First-principles data

LaAu$_{2}$Sn$_{2}$ (No. 139) by WC => E$_{form}$ -0.62 eV/atom